Computed values

trigonal ordered Si0.5Ge0.5 (P-3m1); PET-OMat-S (machine-learned potential); lowest optical phonon at the zone centre (negative if imaginary) 67.17 cm⁻¹
PbHgS2 (P3m1); PET-OMat-S (machine-learned potential); lowest optical phonon at the zone centre (negative if imaginary) 15.96 cm⁻¹